{"compound": "Hf₃Pd₁₂Zn", "space_group": "#123", "method": "r2SCAN", "shear modulus [GPa]": 79.2, "E-modulus [GPa]": 208, "Poisson's coefficient ν": 0.31, "ρ [g/cm³]": 12.6, "B [GPa]": 184, "universal anisotropy factor AU": 0.50}
{"compound": "Ba₄Rh₃C₅", "space_group": "#12", "method": "r2SCAN", "orbital-resolved DOS at EF for Ba 5d (eV⁻¹ per Ba atom)": 0.25, "orbital-resolved DOS at EF for Rh 4d (eV⁻¹ per Rh atom)": 0.54, "orbital-resolved DOS at EF for C 2p (eV⁻¹ per C atom)": 0.23}